Simulation summary

CaMgSnCl<sub>6</sub> (P-31c, no. 163) was studied in r2SCAN+rVV10, where its shortest Mg–Cl distance equals 2.51 Å, its shortest Ca–Cl distance equals 2.71 Å and its shortest Sn–Cl distance equals 2.85 Å. Within r²SCAN, LiNp<sub>2</sub>VO<sub>8</sub> (Cmmm, no. 65) is found to have a shortest V–O distance of 1.84 Å, a shortest Np–O distance of 1.97 Å and a shortest Li–O distance of 1.99 Å. ThRh<sub>4</sub>B<sub>4</sub> (P4<sub>2</sub>/nmc, no. 137) was studied in r²SCAN, where its shortest B–B bond length equals 1.79 Å, its shortest Rh–B distance equals 2.22 Å and its shortest Th–Rh distance equals 3.00 Å. Zr<sub>2</sub>Mo<sub>4</sub>C<sub>3</sub>As<sub>3</sub> (C2/c, no. 15) was studied in r²SCAN, where its shortest Mo–C distance equals 2.15 Å, its shortest Zr–C distance equals 2.29 Å and its shortest Mo–As distance equals 2.69 Å. Within r²SCAN, Mg<sub>8</sub>Ir<sub>2</sub>Zn (C2/m, no. 12) is found to have a shortest Mg–Ir distance of 2.66 Å and a shortest Mg–Zn distance of 2.81 Å. Zr<sub>3</sub>Rh<sub>2</sub>Zn (P4/mmm, no. 123) was studied in r²SCAN, where its shortest Zr–Rh distance equals 2.83 Å and its shortest Zr–Zn distance equals 2.88 Å. Rb<sub>2</sub>KUCl<sub>8</sub> (P2/m, no. 10) was studied in r2SCAN+U, where its shortest U–Cl distance equals 2.53 Å, its shortest K–Cl distance equals 2.94 Å and its shortest Rb–Cl distance equals 3.08 Å. Y<sub>2</sub>AgGa<sub>3</sub> (P3m1, no. 156) was studied in r²SCAN, where its shortest Ag–Ga distance equals 2.62 Å, its shortest Ga–Ga bond length equals 2.67 Å, its shortest Y–Ag distance equals 2.99 Å and its shortest Y–Ga distance equals 2.99 Å.